Simulation summary

| Compound | Symmetry | System | Functional | Remark | Substitutional energy [eV] |
|---|---|---|---|---|---|
| TaWSe4 | P-6m2 | Nb substituting for W, 1 in 4 | LDA | doubtful: it includes the strain energy of another functional's geometry | -1.15 |
| monoclinic ordered ZrSnS2.5Se1.5 | #8 | substitutional chlorine on the sulfur site (Cl_S) (site 2 of 3), sublattice concentration 1/10 | optB86b-vdW | doubtful: it includes the strain energy of another functional's geometry | -1.01 |
| monoclinic ordered Ga0.5Al0.5N | #8 | substitutional indium on the aluminum site (In_Al) (site 1 of 3), sublattice concentration 1/9 | MACE-MPA-0 (machine-learned potential) | - | 3.31 |
| alpha-Co | #194 | platinum at a substitutional site (Pt_Co), sublattice concentration 1/36 | PBEsol | - | -0.10 |
| rhombohedral KPt2Se3 | #166 | substitutional gold on the platinum site (Au_Pt) (6-fold site), sublattice concentration 1/8 | PW91 | doubtful: it includes the strain energy of another functional's geometry | 1.50 |
| thortveitite-type Sc2Si2O7 | - | substitutional tin on the scandium site (Sn_Sc), sublattice concentration 1/10 | PBE | - | 6.53 |
| rhombohedral ordered In0.5Ga0.5N | #160 | substitutional germanium on the gallium site (Ge_Ga), sublattice concentration 1/7 | revPBE | doubtful: it includes the strain energy of another functional's geometry | 0.94 |
| hexagonal MoSeTe | #187 | substitutional antimony on the tellurium site (Sb_Te), sublattice concentration 1/8 | r2SCAN+D3(BJ) | - | 1.15 |
| Ag2S | Cmcm | N substituting for S, under -2.4% of biaxial strain in the (001) plane, 1 in 8 | PBEsol | - | 2.85 |
| hexagonal WSSe | #187 | substitutional bismuth on the selenium site (Bi_Se), sublattice concentration 1/8 | r2SCAN+D3(BJ) | - | 2.64 |
| trigonal Cd6SSe5 | #156 | substitutional arsenic on the selenium site (As_Se) (site 3 of 5), sublattice concentration 1/15 | PBEsol | - | 2.01 |
| Ga5PAs4 | Cm | Ge substituting for As (site 1 of 4), 1 in 20 | r2SCAN | doubtful | 1.41 |